Computed values

compound; case; functional; remark; highest-frequency Γ mode without LO–TO splitting [1/cm]; expt.
chalcopyrite GaCuSe2; +2.25% biaxial strain in the (110) plane; GGA-PBEsol; without LO-TO splitting; 234; unstrained GaCuSe2 (chalcopyrite, I-42d): highest zone-centre phonon = 273 cm⁻¹ (single crystal, E mode, Raman)